DFT results

Q: What does PBEsol on rescaled r2SCAN geometries give for a freestanding 1.19 nm thick membrane with (111) surface orientation, made of Au [Fm-3m] (slab of 5 atomic layers, ordered Cl adlayer (6.8 atoms/nm²) on the top surface) (remark: not checked against measurements; the adsorbed atoms are so close that they probably repel and overlap)?
A: The chlorine adsorption energy ΔE_ads per adatom (referenced to ½ Cl2, negative if favorable, without zero-point correction) is -0.61 eV.